compound & space group & system & theory & remark & result & experiment \\
\hline
Cu₂TiSe₂Te & Imm2 & -3% (001) biaxial strain & PBEsol & - & volume per atom 22.4 A^3/atom & - \\
Pt₅Al₃ & Cmmm & - & HSE06 & - & volume per atom 14.5 A^3/atom & - \\
Hg₄SSe₂Te & R3m & - & r2SCAN & - & lattice parameter along the a axis 4.401 angstrom; c-axis length 43.20 angstrom; density ρ 7.700 g/cm^3; average nearest-neighbor distance ⟨dNN⟩ 2.658 angstrom; shortest center-to-vertex distance in the Te coordination polyhedron 2.790 angstrom; longest Te bond length in the first coordination shell 2.833 angstrom & - \\
PtAu & R3̄m & - & MS-B86bl & - & volume per atom 15.9 A^3/atom & - \\
MgTiCdGa & Pmmm & - & r2SCAN & - & volume per atom 17.8 A^3/atom & - \\
TaMoRuCo₄Rh & Amm2 & -1.5% axial strain in the [100] direction & PBEsol & - & computed E_gap 0.00 eV & - \\
K2MnGeF6 & R-3 & -2% biaxial strain in the (0001) plane & PBEsol & - & volume per atom 15.2 A^3/atom & - \\
Lu₄CSe₃ & Cmmm & - & PBEsol & - & heat of formation -1.45 eV/atom & - \\
Ca₅MgTe₅S & Cm & biaxially strained by +1.5% in the (100) plane, cell otherwise fixed & MS1 & - & computed min. direct gap 2.602 eV & - \\
Mg₂YWO₆ & R3 & - & r2SCAN & - & heat of formation -2.90 eV/atom & - \\
HfOI₂ & R3m & P = 1.5 GPa & PBE0 & - & computed E_gap 2.48 eV & - \\
In2Te3 & Cmc21 & -0.5% biaxial strain in the (001) plane & HSE06+D3 & - & computed E_gap 0.79 eV & unstrained In2Te3 (α, F-43m): band gap = 1.1 eV (298 K) \\
Sc₂Ni₆B & Fm3̄m & - & PBEsol & doubtful: the average over energy may be far from the value at the Fermi level itself, and can even change the other way & mean density of states in a window of roughly ±0.2 eV centred on EF 0.697 states/eV per atom & - \\
TiZnPb₂ & P4/mmm & - & HSE03 & - & computed E_gap 0.00 eV & - \\
Cd₂BiCl & R3m & - & PBEsol & without LO-TO splitting & maximum zone-center phonon frequency (no LO-TO splitting) 153 cm-1 & - \\
HfVS₂Se₂ & P3̄m1 & keeping the HfTaS₂Se₂ lattice & LDA & - & mean density of states in a window of roughly ±0.2 eV centred on EF 0.379 states/eV per atom; spin polarisation near the Fermi level 15.34 %; largest on-site spin moment 0.761 Bohr magnetons & - \\